Within DFT (r2SCAN), Sc6Co2H (P21/c) is found to have an avg. screening shift (Sc 2p3/2) of 0.18 eV.